cubic TeV₃ in #223, I-for-Te substitution, 1 out of 8; PBEsol; DOS within ~0.4 eV of E_F 0.660 states/eV per atom
tetragonal Al₄MgPd₃Y₂ in #115, neutral Al vacancy (site 3 of 3), 30-atom supercell; PBEsol; DOS within ~0.4 eV of E_F 0.595 states/eV per atom
inverse perovskite OPbYb₃, Sc-for-Yb substitution, 8.33% Sc doping; r²SCAN (remark: doubtful: the average over energy may be far from the value at the Fermi level itself, and can even change the other way); DOS within ~0.4 eV of E_F 1.922 states/eV per atom
orthorhombic Ag₂Ga₉Mg₃ in #71; HSE06; DOS within ~0.4 eV of E_F 0.247 states/eV per atom
6H-BaFeO3 in P63/mmc, Pb substituting for Fe (site 2 of 2), 1 in 6; r2SCAN+rVV10; DOS within ~0.4 eV of E_F 0.162 states/eV per atom; spin polarization near E_F -77.06 %; total magnetization of the cell 18 Bohr magnetons; largest single-site spin moment (m_max) 3.763 Bohr magnetons
orthorhombic ordered Zr₀.₆₂₅Ti₀.₃₇₅N in #35; optPBE-vdW; DOS within ~0.4 eV of E_F 0.396 states/eV per atom
trigonal Mo₂S₈TiW in #156, neutral S vacancy (site 2 of 8), 36-atom supercell; MGGAC; DOS within ~0.4 eV of E_F 0.175 states/eV per atom
orthorhombic Ga₂InPd₈ in #71, Ni-for-Pd substitution (next to 2 Ga, 2 In and 7 Pd), 1 out of 24; PBEsol; DOS within ~0.4 eV of E_F 0.498 states/eV per atom
NbMo3S3Se5 in Cm; LDA; DOS within ~0.4 eV of E_F 0.339 states/eV per atom
tetragonal Al₂CuPtRu₂ in #123, Pd-for-Pt substitution, 1 out of 4; HSE06; DOS within ~0.4 eV of E_F 0.640 states/eV per atom
rhombohedral nickel monotelluride (NiTe) in #160, S-for-Te substitution, 1 out of 15; r²SCAN; DOS within ~0.4 eV of E_F 0.524 states/eV per atom
cubic IrLa₂Pd in #225, Fe-for-Ir substitution, 1 out of 8; HSE06 (remark: doubtful: the run may have ended in a false, metastable or unconverged electronic or spin state); DOS within ~0.4 eV of E_F 0.543 states/eV per atom; spin polarization near E_F -13.57 %; total magnetization of the cell 1.458 Bohr magnetons; largest single-site spin moment (m_max) 2.795 Bohr magnetons
Mg3YCu8 in Cm, Ag substituting for Cu (site 1 of 4), 1 in 24; HSE12; DOS within ~0.4 eV of E_F 0.360 states/eV per atom
triclinic GeZr₃ in #1, neutral Zr on the Ge site, 32-atom supercell; r²SCAN; DOS within ~0.4 eV of E_F 0.920 states/eV per atom
hexagonal AlPtZr in #189; HSE06 (remark: doubtful: the cells may differ in a second way, such as a distortion that only some of them made, so their differences needn't come from the stated change); DOS within ~0.4 eV of E_F 0.502 states/eV per atom
hexagonal Pd₆Sn₂Te in #189, Ag-for-Pd substitution (13-fold site), 1 out of 18; PBEsol; DOS within ~0.4 eV of E_F 0.361 states/eV per atom
monoclinic Al₃V₂ in #12, neutral Al vacancy (12-fold site), 30-atom supercell; r²SCAN; DOS within ~0.4 eV of E_F 0.556 states/eV per atom
Fe3AuO in Cmcm; HSE06; DOS within ~0.4 eV of E_F 0.222 states/eV per atom; spin polarization near E_F -25.28 %; largest single-site spin moment (m_max) 3.513 Bohr magnetons
LaRh2P2 in P3221; HISS; DOS within ~0.4 eV of E_F 0.439 states/eV per atom
tetragonal AuCa₂Cu in #123; r2SCAN+SOC; DOS within ~0.4 eV of E_F 0.594 states/eV per atom
tetragonal BiMg₂Pd in #123, Zn-for-Mg substitution, 1 out of 16; HISS; DOS within ~0.4 eV of E_F 0.290 states/eV per atom
trigonal ordered TaW₀.₅Mo₂.₅N₄ in #156, vanadium-for-Mo substitution (site 4 of 5), 6.67% V doping; r2SCAN+SOC; DOS within ~0.4 eV of E_F 0.343 states/eV per atom
tetragonal AgAuTi₂Zn₄ in #123; SOGGA; DOS within ~0.4 eV of E_F 0.886 states/eV per atom
trigonal CGa₆Ta₁₀ in #162, neutral Ta vacancy (site 2 of 3), 34-atom supercell; r²SCAN; DOS within ~0.4 eV of E_F 0.438 states/eV per atom